DFT results

1. IGZO (InGaZnO4) (space group No. 10), complex formed by aluminum replacing gallium and a zinc-on-gallium antisite, Ga and Zn ordered in rows, charge 0, spin 1/2, about Cs symmetry, nucleus: In with 6 O at 2.15 to 2.23 Å, 4.42 Å from the atom with the most spin, mean of 2 alike: hybrid DFT (HSE06) net spin on the atom (in its Voronoi cell) 0.000 electrons, net s spin on the atom (in its PAW sphere) -0.001 electrons, net d spin on the atom (in its PAW sphere) 0.001 electrons